Q: What does DFT (r2SCAN) give for wurtzite AlN doped with 16.7% Fe on the cation sites (stress-free, one quasi-random Al40Fe8N48 cell) (remark: not checked against measurements; an electronic state is unsure)?
A: The lattice constant a is 3.130 Å and the lattice constant c is 5.014 Å.

Q: What does DFT (PBEsol) give for w-AlN with 8.33% As on the anion sublattice (stress-free, Al48N44As4 cell) (remark: not checked against measurements)?
A: The lattice constant a is 3.183 Å and the lattice constant c is 5.094 Å.

Q: What does r2SCAN+rVV10 give for the 180° domain wall on (11-20) in R3c LiNb0.864Ta0.136O3 (the Y wall, one random arrangement of 220 sites)?
A: The lattice constant a (of a single domain) is 5.116 Å and the lattice constant c (of a single domain) is 13.827 Å.

Q: What does r2SCAN+rVV10 give for wurtzite Al₀.₆₇Sc₀.₃₃N doped with 16.7% Ga on the cation sites ((0001) film at -1% biaxial strain, one quasi-random Al24Sc16Ga8N48 cell) (remark: not checked against measurements)?
A: The lattice constant a is 3.237 Å and the lattice constant c is 5.108 Å.

Task: estimate the r2SCAN+rVV10 result for a SrTiO₃/BaTiO₃ superlattice (perovskite structure, (110) orientation) (2 and 2 cation planes in turn, stress-free, space group Pc, pseudocubic axes a ≤ b) (remark: not checked against measurements).
Answer: lattice constant a 3.955 Å, lattice constant b 3.955 Å, lattice constant c 3.943 Å, volume per formula unit 61.67 Å³, mean bond angle at the anions that join octahedra 173.9 degrees and largest deviation of a cell angle from 90° 0.2 degrees

Task: estimate the r2SCAN+rVV10 result for wurtzite AlN doped with 16.7% In on the cation sites ((0001) film at -3% biaxial strain, one quasi-random Al40In8N48 cell) (remark: not checked against measurements).
Answer: lattice constant a 3.077 Å and lattice constant c 5.188 Å

Task: estimate the DFT (r2SCAN) result for AlN (wurtzite), Ca content 16.7% and Si content 16.7% of cation sites ((0001) film at +2% biaxial strain, one quasi-random Al32Ca8Si8N48 cell) (remark: not checked against measurements).
Answer: lattice constant a 3.249 Å and lattice constant c 5.017 Å

Q: What does DFT (LDA) give for the layered Ruddlesden-Popper perovskite Ca₂HfO₄ ((001) film at -2% biaxial strain, space group Pbca, the ideal Ruddlesden-Popper cell's axes a ≤ b) (remark: not checked against measurements)?
A: The lattice constant a is 3.902 Å, the lattice constant b is 3.902 Å, the lattice constant c is 11.891 Å, the volume per formula unit is 90.54 Å³ and the mean bond angle at the anions that join octahedra is 145.0 degrees.

Task: estimate the DFT (r2SCAN) result for wurtzite Al₀.₆₇Sc₀.₃₃N doped with 12.5% Y on the cation sites (stress-free, one quasi-random Al26Sc16Y6N48 cell) (remark: not checked against measurements).
Answer: lattice constant a 3.369 Å and lattice constant c 5.027 Å

Q: What does DFT (PBEsol) give for the rutile modification of TiO₂ ((001) film at +1% biaxial strain, space group I212121, the ideal rutile cell's axes a ≤ b) (remark: not checked against measurements; its symmetry isn't settled)?
A: The lattice constant a is 4.639 Å, the lattice constant b is 4.639 Å, the lattice constant c is 2.924 Å and the volume per formula unit is 31.46 Å³.

Q: What does r2SCAN+rVV10 give for wurtzite AlN with Ca on 16.7% of the cation sites and Si on 16.7% of the cation sites (stress-free, one quasi-random Al32Ca8Si8N48 cell) (remark: not checked against measurements)?
A: The lattice constant a is 3.181 Å and the lattice constant c is 5.078 Å.

Q: What does r2SCAN+rVV10 give for wurtzite AlN with substitutional Mg (2.08% of cations) and substitutional O (2.08% of anions) (stress-free, one quasi-random Al47MgN47O cell) (remark: not checked against measurements)?
A: The lattice constant a is 3.108 Å and the lattice constant c is 4.974 Å.